The (100) surface of Ti3MoGa2 in Cmmm (8.5 Å film) was studied in DFT-PBEsol, where its E_vac − EF equals 4.53 eV. A (10-10)-oriented film of Y3Ni2CuAl3 (~12 Å thick, indexed on the ordered crystal's axes) was studied in DFT-HSE06, where its E_vac − EF equals 2.97 eV. Within vdW-DF3-opt1, ordered Sr0.5Ca2.5Mg2 (110) in P4/mmm, tetragonal (11.1 Å thick) is found to have an E_vac − EF of 3.12 eV. Within DFT-HSE06, PtAg3 (11-20) in R-3m, rhombohedral (5.6 Å thick) is found to have an E_vac − EF of 4.21 eV. Within BEEF-vdW, Ir2Ni8Zn (100) in C2/m, monoclinic (12.2 Å thick) (remark: doubtful) is found to have an E_vac − EF of 5.01 eV. Within MS-B86bl, a nitrogen dopant on a sulfur site (N_S) in a sheet of tantalum disulfide (12.5% N-doped) (remark: doubtful) is found to have an E_vac − EF of 4.94 eV. The (001) surface of CaCuP2 in Cmcm (12.8 Å film) was studied in TM (remark: doubtful: the cells may differ in a second way, such as a distortion that only some of them made, so their differences needn't come from the stated change), where its E_vac − EF equals 3.89 eV. Within HISS, ordered Hf0.8Zr0.2C (110) in I4/m, tetragonal (15.5 Å thick) is found to have an E_vac − EF of 4.04 eV.